First-principles data

- ordered CdS0.2Te0.8 (I-4), sheared by +3.38% between the [001] and [110] axes: DFT-HSE06 (remark: without LO-TO splitting) highest zone-center phonon frequency 251 cm-1